Simulation summary

According to HSE06, SrCaAl2O5 (Cm) (remark: doubtful: the cell and its end members may not have kept one structure) has an energy of mixing from Ca2Al2O5 and Sr2Al2O5 in the Ima2 structure of 13.07 meV/atom.

According to rigid-ion Morse (force field), SrCa3Al4O10 (P1) (remark: doubtful: the cell and its end members may not have kept one structure) has an energy of mixing from Ca2Al2O5 and Sr2Al2O5 in the Ima2 structure of 4.336 meV/atom.